Computed values

formula, space group, method, result
Al2CuZr, Cmcm, DFT-PBEsol, bulk modulus 124 GPa
AlS, C2/m, DD-r²SCANH, calculated band gap 2.76 eV